Compound  Case  Method  Remark  Highest harmonic vibrational frequency of the defect atoms (host fixed) [cm-1]  AIM charge q(F) of that atom [e]
O-site F dopant in low-density a-InGaZnO4 (5.53 g/cc)  charge +1, as a fluoride ion, with F bonded to Ga at 2.00 Å, In at 2.33 Å, In at 2.42 Å, In at 2.48 Å  DFT-r2SCAN  a learned potential made the glass  409  -0.82